Computed values

Calculations on SrAl2ZrO6 [R32] with rigid-ion Morse (force field) yield a cell volume per atom of 10.4 Å^3/atom.

With DFT-PBE, we obtain for orthorhombic TiGeSi [Fdd2] a length of lattice vector a of 4.939 Å, a unit-cell parameter b of 8.693 Å, a c-axis lattice parameter of 8.455 Å, a crystallographic density D$_{x}$ of 5.437 g/cm³ and an average distance from each atom to its closest neighbor of 2.593 Å.